At the PBEsol+DMFT at 600 K with a fixed double counting, paramagnetic level, orthorhombic Ru3Al2Ge4 (space group Cmcm) shows a paramagnet's gap by DMFT of 0.0 eV, a mass enhancement by DMFT of 1.09, an electronic heat capacity coefficient γ by DMFT, per formula unit of 9.6 mJ/(mol K²), an instantaneous local moment by DMFT of 1.449 μB and a lasting local moment by DMFT of 0.09 μB. At the DFT-r2SCAN level, K2SiN2 (space group I-42d) shows a bulk modulus of 119 GPa. According to r2SCAN+U+rVV10, triclinic Cu2Zn3O2(AsO4)2 (space group P-1) has a largest atomic moment of 0.70 μB, a magnetisation of 0.00 T and a lead of parallel spins over the best other order of -3 meV per magnetic atom. At the DFT-HSE06 level, rhombohedral CaPbTe2 (space group R-3m) shows a calculated band gap of 2.03 eV. According to DFT-HSE06, monoclinic AgGaMo2O8 (space group C2/c) has a calculated least direct gap of 2.60 eV and a calculated band gap with spin-orbit coupling of 2.44 eV. At the DFT-r2SCAN level, tetragonal NbNi12Sb3 (space group P4/mmm) (remark: the magnetic order is undecided) shows a magnetic moment of 0.00 μB/atom. According to diffusion Monte Carlo on cohesion (with LDA's fixed nodes), orthorhombic MgB2O4 (space group Pbcn) has a cohesive energy by diffusion Monte Carlo of 6.25 eV per atom. At the DFT-r2SCAN level, the (100) surface of Ti2C (space group Fd-3m) shows a work function of 3.80 eV. At the r2SCAN+DMFT at 600 K with a fixed double counting, paramagnetic level, cubic Mn3CoGe (space group P2_13) (double counting: fixed, bands: r2scan, kelvin: 600) shows a paramagnet's gap by DMFT of 0.0 eV. According to r2SCAN+rVV10, In2GeBi2 (space group C2/m) has a formation energy of 0.13 eV/atom. According to r2SCAN+rVV10, K2SnSe3 (space group P21/c) has a formation energy of -1.04 eV/atom. According to DFT-r2SCAN, orthorhombic Nb2C (space group Pnma) has a shear modulus of 127 GPa and a Young's modulus of 323 GPa. At the DFT-r2SCAN level, SrFe2Ge2 (space group C2/m) shows a magnetic moment of 0.00 μB/atom. At the r2SCAN+rVV10 level, cubic ZnBe3Te4 (space group P-43m) shows a volume of 23.8 Å³/atom. At the DFT-r2SCAN level, orthorhombic Hf3Nb2B6 (space group Cmmm) shows a volume of 11.5 Å³/atom. According to DFT-r2SCAN, tetragonal CsLiZnO2 (space group I-4m2) has a formation energy of -1.67 eV/atom. According to r2SCAN, Reuss's bound at 300 K, ZnSO4 (space group I-4) has a Reuss bulk modulus at 300 K by r2SCAN of 17.6 GPa. According to DFT-HSE06, triclinic Te2Br2Cl2 (space group P1) has a calculated band gap of 2.04 eV. At the DFT-HSE06 level, orthorhombic K2Mg3SiP4 (space group C222) shows a calculated least direct gap of 2.45 eV. According to DFT-HSE06, monoclinic SbB3O6 (space group C2) has a calculated band gap of 5.32 eV. According to r2SCAN+DMFT at 600 K, monoclinic HfTa3N6 (space group P2_1/m) (double counting: following, bands: r2scan, kelvin: 600) has a magnetic ions' share of the states at the poorer edge of the gap by DMFT, taken as 0 if there is no gap or a wide band sets it of 0.00 %. According to r2SCAN+U+rVV10, triclinic LiV3O6 (space group P1) has a formation energy of -2.48 eV/atom. According to r2SCAN+rVV10, the (012) surface plane of triclinic Au2BrCl3 (space group P-1) has a surface energy of 0.21 J/m2. At the DFT-r2SCAN level, tetragonal SrCaPb6 (space group P4/mmm) shows a volume of 30.5 Å³/atom.